r2SCAN on HSE06 geometries gives B on Si's site next to Ge on Si's site in 4H-SiC (P63mc) (4H polytype, charge 0, spin 1/2, on the hexagonal site of Si and the hexagonal site of Si, about C1 symmetry, nucleus: C with 3 Si at 1.86 Å, with the most spin) (remark: in a test radical the isotropic part was over 25% off the all-electron value) an isotropic ¹³C hyperfine coupling constant of 122 MHz and an anisotropic ¹³C HFC A_aniso (A∥ = A_iso + 2A_aniso) of 52.3 MHz.